According to r2SCAN+rVV10, a neutral Te vacancy (site 4 of 6) in BiSb3Te6 (Cm) (30-atom cell, from the pure elements) (remark: doubtful: it includes the strain energy of another functional's geometry) has a formation energy of 1.4 eV.